Calculated properties

Calculations on Ga on Ti's site next to interstitial H in rutile TiO2 (space group P42/mnm) (charge -1, spin 1/2, about C1 symmetry, nucleus: Ti with 6 O at 1.95 to 2.04 Å, with the most spin) with r2SCAN on HSE06 geometries (remark: hardly checked against measurements for such a metal; much of the isotropic part may be the PAW potential's error; the orbital term is left out, and may be large; in a test radical the isotropic part was over 25% off the all-electron value) yield an isotropic HFCC of titanium-47 of 8.45 MHz.
Calculations on the Mn_Ti defect in antiferrodistortive SrTiO3 (charge -2, spin 5/2, about Ci symmetry, nucleus: Ti with 6 O at 1.81 to 2.03 Å, 3.88 Å from the atom with the most spin, mean of 4 alike) with DD-PBE0 on HSE06 geometries (remark: hardly checked against measurements for such a metal; some of the distortion may be the host's own) yield an isotropic HFCC of titanium-47 of -0.16 MHz and a dipolar hyperfine constant T for ⁴⁷Ti (A∥ = a_iso + 2T) of -0.17 MHz.